Calculated properties

At the r2SCAN level, Zr16AsO31 in P1, #1 shows an incompressibility of 167 GPa.
According to r2SCAN, Zr13N15 in C2/m, #12 has an incompressibility of 231 GPa.
At the r2SCAN level, Sc3GeN in Pm-3m, #221 shows an incompressibility of 123 GPa.
At the r2SCAN level, PbMgTeO6 in P321, #150 shows an incompressibility of 146 GPa.
At the r2SCAN level, Y4Hf5N10 in C2/m, #12 shows an incompressibility of 195 GPa.
At the r2SCAN level, Cu3Pt3Ru4Ir2O24 in Immm, #71 shows an incompressibility of 236 GPa.
According to r2SCAN, NiPd2Al2Si in P212121, #19 has an incompressibility of 175 GPa.
At the r2SCAN level, Be3WN4 in Pmn21 shows an incompressibility of 192 GPa.
According to r2SCAN, Li2Mg2Hf3N6 in C2/m, #12 has an incompressibility of 158 GPa.
According to r2SCAN, CuPS in Pnma, #62 has an incompressibility of 88 GPa.
At the LDA level, Hf5In7Ga5Sn3 in F222, #22 shows an incompressibility of 103 GPa.
At the r2SCAN level, RhPt6Ge in Cmcm shows an incompressibility of 241 GPa.